an isolated pair of neutral Li and Ar atoms, lowest electronic state found, relative to the separate atoms; scalar-relativistic ωB97M-V (remark: not checked against measurements); interaction energy (0.05 Å apart) 11050.4 eV; interaction energy (0.07 Å apart) 7057.9 eV; interaction energy (0.1 Å apart) 4208.7 eV; interaction energy (0.125 Å apart) 2972.9 eV; interaction energy (0.15 Å apart) 2211.2 eV; interaction energy (0.2 Å apart) 1360.5 eV